Simulation summary

formula, symmetry, case, functional, result, expt.
CsBO2, R-3c, -, r²SCAN+rVV10, density 4.00 g/cm³; energy above competing phases -41 meV/atom; cohesive energy 5.66 eV/atom, CsBO2 (cubic): density 3.7 g/cm³ (approximate)
Ga5As3S3, Pmm2, -, G0W0 with spin-orbit coupling, calculated band gap 1.94 eV, -
Hf3GaN, Cmcm, "neutral N vacancy, N-rich", r2SCAN, defect formation energy 4.72 eV, -
trigonal Cr3GaTe8, P-3m1, -, r²SCAN+rVV10, density 6.55 g/cm³; energy above competing phases 77 meV/atom; cohesive energy 3.15 eV/atom; states at Fermi level 0.43 per eV per atom, -
Ti8GeSi7, P-1, (-111) surface, r2SCAN, surface energy 1.54 J/m², -
tetragonal ordered SiSe0.5S1.5, I41/acd, -, r2SCAN, net moment 0.00 μB per atom, -
orthorhombic ordered W0.5Mo0.5S2, Pmma, hydrogen in an interstitial position, "the study of a defect (r²SCAN+rVV10, against HSE06's band edges)", "defect's formation energy in mid-gap, under the growth that favours it 2.10 eV", -
monoclinic Al17N3O21, Cm, (010) surface plane, r²SCAN+rVV10, surface energy 2.36 J/m², -
orthorhombic Ca3GeO6, Pnma, -, HSE06, calculated band gap 5.05 eV, -
triclinic Cl6Nb2Zr, P-1, (100) surface plane, r²SCAN+rVV10, surface energy 0.23 J/m², -
monoclinic CoNi9, P21, -, r2SCAN, largest atomic moment 2.08 μB; magnetisation 0.93 T; size of the spin polarisation at Fermi level 74 %; lead of parallel spins over the best other order 25 meV per magnetic atom, "Co0.1Ni0.9 (alloy, fcc, Fm-3m): saturation moment per atom 0.712 μB (298 K)"
Ac3TaO7, Cmcm, -, r²SCAN+rVV10, net moment 0.00 μB per atom, -
Ag2AuIn3O6, C2/m, -, r²SCAN+rVV10, energy of formation -1.26 eV per atom, -
CsY2Hf3N6, P-3m1, -, r2SCAN, bulk modulus 158 GPa, -
ScZr23N32, Pm, -, r2SCAN, calculated band gap 0.00 eV, -
orthorhombic BaFS, Cmce, -, r2SCAN, energy of formation -2.92 eV per atom, -
rhombohedral Cu7Mg6, R-3m, -, r2SCAN, volume 15.1 Å³ per atom, -
LaAgGaTaO6, P21, Zn on Ga's site, "the study of a defect (r²SCAN, against HSE06's band edges, with one trapped carrier's self-interaction removed)", "defect's formation energy in mid-gap, under the growth that favours it 0.26 eV", -
tetragonal S4Se3Ta17, P4/nmm, -, r²SCAN+rVV10, net moment 0.00 μB per atom, -
B8 MgTe, -, hydrogen in an interstitial position, "r²SCAN, against HSE06's band edges", "defect's donor level, below the conduction-band bottom 0.26 eV; defect's acceptor level, above the valence-band top 1.42 eV; defect's deepest level, from the nearer band edge 0.26 eV; formation energy of interstitial H⁺ at the valence-band top, from H2 gas 1.15 eV", -
tetragonal GeOSc, P4/nmm, -, r2SCAN, density 4.73 g/cm³; energy above competing phases 88 meV/atom; cohesive energy 5.84 eV/atom; states at Fermi level 0.18 per eV per atom, -
triclinic Ge2Ir4O3, P-1, spin-unpolarized, r2SCAN, density 12.29 g/cm³; cohesive energy 5.75 eV/atom; states at Fermi level 0.425 per eV per atom, -
Ba6In2O8(O2), I4/m, start: r²SCAN, GW (G₀W₀@r²SCAN), calculated band gap 4.64 eV, -
tetragonal Ca3Cs4I10, I4/mmm, (001) surface plane, r²SCAN+rVV10, surface energy 0.12 J/m², -
SrGeF6, R-3, -, r2SCAN, density 4.65 g/cm³; energy above competing phases -160 meV/atom; cohesive energy 4.70 eV/atom, -
tetragonal AsB2P, I-42d, -, r²SCAN+rVV10, volume 12.6 Å³ per atom, -
orthorhombic C2NTaTcW, Amm2, -, PBEsol, shear modulus 264 GPa; Young's modulus 645 GPa, -
orthorhombic AsCu2Se3, Fdd2, -, r2SCAN, volume 22.2 Å³ per atom, -
9R-BaO3Ru, R-3m, -, r2SCAN, elongation of the equilibrium shape 1.28; flatness of the equilibrium shape 1; share of the equilibrium shape on its main form of face 50 %; mean surface energy of the equilibrium shape 0.94 J/m²; formation energy of a 5 nm particle -1.937 eV per atom; sphericity of the equilibrium shape 0.91, -
trigonal GeI2, P-3m1, -, r²SCAN+rVV10, shear modulus 10 GPa; Young's modulus 26 GPa, -
orthorhombic ordered Mg0.2Zn0.8Se, Imm2, -, HSEsol, calculated band gap 2.29 eV, -
tetragonal O5Ta2, I4/mmm, "(110) surface plane, on: cation", r2SCAN, adsorption energy of H2O on a metal or metalloid ion -0.74 eV; adsorption energy of NH3 on a metal or metalloid ion -0.98 eV; adsorption energy of H2O on a metal or metalloid ion less that of NH3 0.24 eV, -